Cs2HPO3 [Pnma, orthorhombic] was studied in r2SCAN shifted to the HSE06 gap, where its refractive index at 589 nm for light polarized along a equals 1.62, its refractive index along the b axis at 589 nm equals 1.61 and its refractive index along the c axis at 589 nm equals 1.61.
Within r2SCAN+rVV10, KLiIn2Br8 [I-4m2, tetragonal] is found to have an average electron effective mass of 0.42 mₑ.
V2Pd2C [R-3m, rhombohedral] was studied in DFT (r2SCAN), where its modulus of rigidity equals 79.8 GPa, its modulus of elasticity equals 212 GPa, its Poisson's ratio equals 0.33, its D_calc equals 8.78 g/cm^3, its inverse volume compressibility equals 203 GPa and its A^U equals 0.42.
Ni2Pt6Al [P42/mnm, tetragonal] was studied in DFT (r2SCAN), where its N(E_F) equals 0.64 per eV per atom.
ZrCu7Al5 [Imm2, orthorhombic] was studied in DFT (r2SCAN) (remark: metallic, and in good metals electrons carry most of the heat), where its bulk-to-shear modulus ratio equals 1.64, its longitudinal sound velocity equals 6.35 km s⁻¹, its shear-wave speed c_s equals 3.69 km s⁻¹, its average acoustic velocity equals 4.09 km s⁻¹, its Debye temperature equals 511 K and its minimum lattice thermal conductivity equals 1.3 W/m·K.
Within DFT (r2SCAN), La6NiGe2S14 [P3] is found to have a magnetic moment on the nickel atom of 1.45 Bohr magnetons.
Within r2SCAN+U, La2Mo2O7 [I41/a] is found to have a μ_0M_s of 0.31 T.
Within DFT (r2SCAN), Ag6CrF12 [R-3] is found to have a total magnetic moment per atom of 0.00 μ_B/atom.
Na2SrU2O7 [I4/mmm] was studied in r2SCAN+U, where its magnitude of m_s(U) with SOC equals 0.81 Bohr magnetons.
Within DFT (r2SCAN), HfRhPt6 [P4/mmm] is found to have a Hf 5d electron count per atom (filled states) of 2.9, a barycentre of the filled part of the Hf 5d band referenced to the Fermi energy of -3.89 eV, a Rh 4d electron count per atom (filled states) of 8.2, a barycentre of the filled part of the Rh 4d band referenced to the Fermi energy of -2.39 eV, a Pt 5d electron count per atom (filled states) of 8.9 and a barycentre of the filled part of the Pt 5d band referenced to the Fermi energy of -3.58 eV.
Within r2SCAN+rVV10, Ba2MnSe3 [Cmcm, orthorhombic] is found to have a Ba 5p electron count per atom (filled states) of 6.0, a Ba 5p-band center vs. VBM (occupied states) of -12.40 eV, a Mn 3d electron count per atom (filled states) of 5.4, a Mn 3d-band center vs. VBM (occupied states) of -2.48 eV, a Se 4p electron count per atom (filled states) of 5.3 and a Se 4p-band center vs. VBM (occupied states) of -1.62 eV.
C8H7CoNO5 [P-1, triclinic] was studied in r2SCAN+rVV10, where its formation energy per atom equals -0.55 eV per atom.
Ni8Ge2P [Immm] was studied in DFT (r2SCAN), where its spectral width of the hyperbolic regime equals 0.00 eV and its average imaginary part of the interband relative permittivity (800–2500 nm) equals 42.
Ni8ZnSn2 [Immm, orthorhombic] was studied in DFT (r2SCAN), where its Ni 3d electron count per atom (filled states) equals 8.9, its barycentre of the filled part of the Ni 3d band referenced to the Fermi energy equals -1.87 eV, its Zn 3d electron count per atom (filled states) equals 10, its barycentre of the filled part of the Zn 3d band referenced to the Fermi energy equals -7.29 eV, its Sn 5s electron count per atom (filled states) equals 1.5 and its barycentre of the filled part of the Sn 5s band referenced to the Fermi energy equals -8.36 eV.
Sc3Rh2In4 [P-6, hexagonal] was studied in DFT (r2SCAN), where its electric field gradient (EFG) V_zz at scandium nuclei equals 1.40 ×10²¹ V/m², its EFG asymmetry parameter η at the Sc site equals 0.18, its abs(C_Q) for Sc equals 7.47 MHz and its highest-frequency Sc NQR line equals 1.59 MHz.
PbPtO2 [Imma, orthorhombic] was studied in r2SCAN + spin-orbit coupling, where its spin splitting of the valence band equals 0.00 meV, its linear-in-k valence-band spin-splitting parameter equals 0.00 eV Å, its spin splitting of the conduction band equals 0.00 meV and its spin-splitting strength α in the conduction band equals 0.00 eV Å.
Within r2SCAN+rVV10, Na3BiNp2Se6 [C2/m, monoclinic] is found to have a formation energy per atom of -1.44 eV per atom.
C5H11O6P [P-1] was studied in r2SCAN+rVV10, where its second-order elastic constant C11 equals 24.0 GPa, its second-order elastic constant C12 equals 9.7 GPa, its second-order elastic constant C13 equals 11.2 GPa, its second-order elastic constant C22 equals 17.6 GPa, its second-order elastic constant C23 equals 11.1 GPa and its second-order elastic constant C33 equals 24.1 GPa.
Within DFT (r2SCAN), BaMg2Cu [Cmcm, orthorhombic] is found to have an imaginary part of the interband dielectric function at 3 eV of 6.0 and an imaginary part of the interband dielectric function at 5 eV of 2.6.
Sc8MgIr2 [C2/m, monoclinic] was studied in DFT (r2SCAN), where its second-order elastic constant C44 equals 35.3 GPa, its second-order elastic constant C55 equals 23.3 GPa, its second-order elastic constant C66 equals 36.8 GPa, its second-order elastic constant C15 equals -1.6 GPa, its second-order elastic constant C25 equals -3.5 GPa and its second-order elastic constant C35 equals 8.6 GPa.
Within r2SCAN + spin-orbit coupling, Cs2KBi2Br9 [P-3m1] is found to have a spin splitting of the valence band of 0.00 meV, a linear-in-k valence-band spin-splitting parameter of 0.00 eV Å, a spin splitting of the conduction band of 0.00 meV and a spin-splitting strength α in the conduction band of 0.00 eV Å.
Sc2AuSe [R-3m, rhombohedral] was studied in DFT (r2SCAN), where its N_3d(E_F) of Sc in states/(eV·Sc atom) equals 0.69, its N_5d(E_F) of Au in states/(eV·Au atom) equals 0.045 and its N_4p(E_F) of Se in states/(eV·Se atom) equals 0.071.
Within DFT (r2SCAN), VCoP2 [Pmc21, orthorhombic] is found to have a cell volume per atom of 12.3 Å3/atom.
Within DFT (r2SCAN), MgPd6Ag2 [P42/mnm] is found to have a R at λ = 450 nm of 55 %, a R at λ = 550 nm of 61 %, a R at λ = 633 nm of 64 % and a R at λ = 650 nm of 64 %.